SnGe4Se2Te3 (space group R3m), (11-20) surface, 4.1 Å film
functional: MS-PBEl
remark: doubtful: it includes the strain energy of another functional's geometry
surface energy σ: 0.14 J/m²

Bi<sub>2</sub>MgSr<sub>2</sub> (space group Cmc2<sub>1</sub>), (100) face, 7.3 Å film
functional: PBEsol
surface energy σ: 0.75 J/m²

Cu2ZnSiSSe3 (space group Cm)
functional: PBEsol
remark: without LO-TO splitting
highest phonon wavenumber at q = 0 (without LO–TO splitting): 448 1/cm

AlZnNi<sub>4</sub> (space group C2/m), (100) face, 11.5 Å film
functional: LDA
mean density of states in a window of roughly ±0.2 eV centred on E<sub>F</sub>: 0.927 states/eV per atom

PbCd<sub>5</sub>S<sub>6</sub> (space group C2/m)
functional: HSE06
formation energy from the elements: -0.63 eV/atom

Sr2GeO4 (space group P21/m)
functional: AM05
calculated smallest valence-to-conduction band gap at the same k-point: 3.684 eV

OsTlCl6 (space group R-3m), neutral Tl vacancy, 32-atom cell
functional: r2SCAN
average outward breathing displacement of the defect's nearest neighbours: 0.039 Å
maximum host-atom displacement: 0.093 Å

Pt<sub>2</sub>TaSSe<sub>5</sub> (space group Cm), isolated sheet, 2 layers
functional: rVV10
mean density of states in a window of roughly ±0.2 eV centred on E<sub>F</sub>: 0.547 states/eV per atom

MgCdZnO3 (space group C2/m), neutral Zn-on-Cd antisite, 36-atom cell, from the pure elements
functional: HSE06
energy of formation: -0.83 eV

Sr3CaGe2S8 (space group C2)
functional: PBEsol
reciprocal of the direction-averaged inverse hole effective mass: 0.851 m_e
ΔE<sub>mix</sub> vs. Fddd Ca<sub>2</sub>GeS<sub>4</sub> and Fddd Sr<sub>2</sub>GeS<sub>4</sub>: 2.263 meV/atom

InZnVF6 (space group P312), (11-20) surface, 5.3 Å film
functional: HSE06
net magnetic moment μ: 0.22 μB per atom

ZrScS (space group P4/nmm), (100) face, 3.6 Å film
functional: SG4
mean density of states in a window of roughly ±0.2 eV centred on E<sub>F</sub>: 0.996 states/eV per atom